First-principles data

compound & method & remark & result \\
\hline
Nb$_{0.55}$Si$_{0.45}$O$_{2.27}$ glass & r2SCAN+rVV10 & a learned potential made the glass; the cells have voids; this method failed its lab check; its conductivities tend to be low & κ$_{AF}$ at 600 K 0.825 W/mK \\
Fe$_{0.71}$Co$_{0.18}$Nb$_{0.11}$ glass & DFT-r2SCAN & a learned potential made the glass; some cells are partly ordered & harmonic c$_{V}$ at 500 K 0.400 J/g·K; harmonic c$_{V}$ at 600 K 0.404 J/g·K \\